1. orthorhombic zirconium ruthenium phosphide(001), 14.6 Å film: r2SCAN+rVV10 density of states within about 0.2 eV of the Fermi energy 0.687 states/eV per atom
2. LiMoC2 (R-3m), (11-20) surface, 7.7 Å film: DFT-LDA density of states within about 0.2 eV of the Fermi energy 0.300 states/eV per atom
3. NbW3C4 (Imm2): DFT (PBE) density of states within about 0.2 eV of the Fermi energy 0.392 states/eV per atom
4. NiPdSi₂ (P2₁/m): DFT (PBE) density of states within about 0.2 eV of the Fermi energy 0.347 states/eV per atom
5. calcium subnitride, (112̄0)-oriented slab, about 9 Å thick: rVV10 density of states within about 0.2 eV of the Fermi energy 0.364 states/eV per atom
6. cuprostibite (dicopper antimonide): DFT (PBEsol) density of states within about 0.2 eV of the Fermi energy 0.292 states/eV per atom
7. ordered Zr₀.₅Ti₀.₅Si(110) (Pmn2₁), 9.7 Å film: DFT (PBEsol) density of states within about 0.2 eV of the Fermi energy 0.557 states/eV per atom
8. AlCdCuMn (P4mm): DFT (PBEsol) density of states within about 0.2 eV of the Fermi energy 0.415 states/eV per atom, mean magnitude of the group velocity on the Fermi surface 4.709 10⁵ m/s, spin polarization near the Fermi level -7.04 %, max. atomic spin moment m_s 2.662 μ_B
9. CoCrFeSi(110) (F4̄3m), 4.0 Å film: DFT (PBE) density of states within about 0.2 eV of the Fermi energy 1.073 states/eV per atom, spin polarization near the Fermi level -11.80 %, max. atomic spin moment m_s 2.351 μ_B
10. GeTlY(010) (Cmcm), 20.7 Å film: DFT (PBEsol) (remark: doubtful) density of states within about 0.2 eV of the Fermi energy 0.499 states/eV per atom
11. Al₃As₂Y₂, (001)-oriented slab, about 14 Å thick (on the ordered crystal's own axes), with P for the outermost As: PW91 density of states within about 0.2 eV of the Fermi energy 0.334 states/eV per atom
12. MoGeSi (I4mm), (110) surface, 4.6 Å film: WC density of states within about 0.2 eV of the Fermi energy 0.736 states/eV per atom